{"formula": "hydroxylated (001) face of monoclinic-phase HfO₂ bearing 7.6 bridging OH groups per square nanometer", "case": "surface O atom (bonded to H and 2 Hf, and to Mg of the adsorbate; 0.2 Å above the adsorbate-free surface's top heavy atom) beside the adsorbed product of the step O-H* + MgCp2 → O-Mg(C5H5)* + CpH, coverage 0.95 per nm²", "xc": "r2SCAN+rVV10", "remark": "the product may have lower forms", "length of the O–H bond [Å]": 0.96, "smallest bond length d(O–Hf) [Å]": 2.18, "length of the longest oxygen–hafnium bond [Å]": 2.37, "O(surface)-Mg(adsorbate) bond distance [Å]": 2.03}